{"formula": "SiH3Br/Mo(111) adsorption system", "xc": "rev-vdW-DF2", "shortest Si–Mo bond length between adsorbate and surface [Å]": 2.52, "shortest H–Mo bond length between adsorbate and surface [Å]": 1.85, "shortest Br–Mo bond length between adsorbate and surface [Å]": 2.68, "longest intra-adsorbate Si-H bond length [Å]": 1.78, "internal Si-Br bond length of the adsorbate [Å]": 2.49}